Within PET-OMat-S (machine-learned potential), D019 Ti3Ga in P63/mmc (+1.5% shear strain between [11-20] and [0001]) is found to have an energy relative to the unstrained cell of 0.633 meV/atom and a shear stress of 0.872 GPa.